Computed values

Calculations on Al4GaInP6 (space group P3m1) with DFT (LDA) (remark: doubtful: the cell and its end members may not have kept one structure) yield a GaAl2P3–InAl2P3 mixing energy (P3m1 endmembers as reference) of 3.887 meV atom⁻¹.